Simulation summary

zirconium tin sulfide ZrSnS$_4$, sheet, +0.8% in-plane uniaxial strain perpendicular to the shortest lattice vector; PBEsol; EA: 6.31 eV
Co$_7$AuIn$_4$ intermetallic [P2/m, No. 10]; r2SCAN+rVV10; average DOS within approximately ±0.4 eV of the Fermi level: 0.801 states/eV per atom; spin polarization near the Fermi level: -58.42 %; maximum local spin moment: 2.243 μ_B